Calculated properties

crystal & case & theory & remark & result \\
\hline
nitrogen on the oxygen site with added fluorine near the interface of a-Al$_{2}$O$_{3}$ on a-InGaZnO$_{4}$ & a-InGaZnO$_{4}$ side of interface 1, d = 6.5 Å & HSE & one site in one model; the glass itself may hold the carrier; includes a wider rearrangement of the stack; this method missed its lab check & (0/-2) charge transition level above the a-InGaZnO$_{4}$ VBM 2.38 eV \\
a Ga vacancy with added 3 H near the interface of amorphous SiO2 on amorphous InGaZnO4 (model 2) & 2.4 Å into the amorphous InGaZnO4 from interface 1 & r²SCAN & one site in one model; the glass itself may hold the carrier; includes a wider rearrangement of the stack; an unsure charge correction; the same calculation in HSE06 missed its lab check & (+4/0) charge transition level above the a-InGaZnO$_{4}$ VBM 0.14 eV \\
interstitial O near the interface of amorphous HfO2 on amorphous InGaZnO4 & 3.9 Å into the amorphous HfO2 from interface 1, bonded to 3 Hf + 1 O at charge +2, bonded to 3 Hf at charge -2 & HSE & one site in one model; a metastable level; the glass itself may hold the carrier; not converged with the cell's size; this method missed its lab check & (+1/0) charge transition level above the a-InGaZnO$_{4}$ VBM 1.86 eV; E$_{c}$ − E(+1/0), amorphous InGaZnO$_{4}$ 0.76 eV; (+1/0) charge transition level above the a-HfO$_{2}$ VBM 1.49 eV; E$_{c}$ − E(+1/0), amorphous HfO$_{2}$ 4.06 eV \\